At the r2SCAN level, trigonal W2RuPd2Si4 (#156) shows a density of 8.928 g/cm^3, a ⟨dNN⟩ of 2.479 Å, a lattice constant a of 3.982 Å, a cell length c of 10.75 Å and a mean bond length between the Pd site and its 8 nearest neighbours of 2.572 Å.
At the r²SCANh level, LiHfIrSi (F-43m) shows a calculated bandgap energy of 2.5 eV.